First-principles data

We ran HSE06 hybrid DFT on Mo2O11V2 [R-3m] and found that its calculated least direct gap is 1.76 eV and its calculated band gap with spin-orbit coupling is 1.74 eV.
When ordered RbBr0.625Cl0.375 [R-3m] is calculated with HSE06 hybrid DFT, the calculated least direct gap is 5.66 eV, the calculated band gap with spin-orbit coupling is 5.50 eV and the calculated least direct gap with spin-orbit coupling is 5.50 eV.
When Cr3RbS5 [C2/m] is calculated with HSE06 hybrid DFT, the calculated least direct gap is 2.39 eV.
When Br2I2PbTl2 [I4/mmm] is calculated with HSE06 hybrid DFT, the calculated least direct gap is 2.54 eV, the calculated band gap with spin-orbit coupling is 1.61 eV and the calculated least direct gap with spin-orbit coupling is 1.61 eV.
We ran r2SCAN meta-GGA on CrLi2O4 [R-3] and found that its calculated least direct gap is 3.25 eV.
When PSSm [Pnma] is calculated with HSE06 hybrid DFT (remark: 4f levels left out), the calculated least direct gap is 1.15 eV.
We ran HSE06 hybrid DFT on FrI3Ni [P63/mmc] and found that its calculated least direct gap is 2.63 eV and its calculated band gap with spin-orbit coupling is 2.50 eV.
When Ag3SSe3V [R3m] is calculated with GW (G₀W₀@r2SCAN), the calculated least direct gap is 1.82 eV, the quasiparticle weight at valence top is 0.74, the quasiparticle weight at conduction bottom is 0.67, the calculated band gap with spin-orbit coupling is 1.55 eV and the calculated least direct gap with spin-orbit coupling is 1.82 eV.
When Br4RbSnTl [I4mm] is calculated with HSE06 hybrid DFT, the calculated least direct gap is 1.50 eV, the calculated band gap with spin-orbit coupling is 1.30 eV and the calculated least direct gap with spin-orbit coupling is 1.30 eV.
We ran HSE06 hybrid DFT on C30H28N4 [P-1] and found that its calculated least direct gap is 4.05 eV and its calculated band gap with spin-orbit coupling is 3.95 eV.
We ran HSE06 hybrid DFT on Cu3O14V4Zn [P1] and found that its calculated least direct gap is 3.65 eV.
We ran r2SCAN+U on Cr2Mn3O8 [C2/m] and found that its calculated least direct gap is 1.55 eV.
When Bi2O10Te2W [C2/c] is calculated with HSE06 hybrid DFT, the calculated least direct gap is 4.03 eV, the calculated band gap with spin-orbit coupling is 3.60 eV and the calculated least direct gap with spin-orbit coupling is 3.73 eV.
We ran HSE06 hybrid DFT on BiO2Tl [C2/c] and found that its calculated least direct gap is 2.77 eV, its calculated band gap with spin-orbit coupling is 1.70 eV and its calculated least direct gap with spin-orbit coupling is 2.71 eV.
When K2HfI2Br4 [I4/mmm] is calculated with HSE06 hybrid DFT, the calculated least direct gap is 3.67 eV, the calculated band gap with spin-orbit coupling is 3.38 eV and the calculated least direct gap with spin-orbit coupling is 3.38 eV.
We ran r2SCAN meta-GGA on RbPaPuO6 [Imma] and found that its calculated least direct gap is 0.68 eV and its calculated band gap with spin-orbit coupling is 0.68 eV.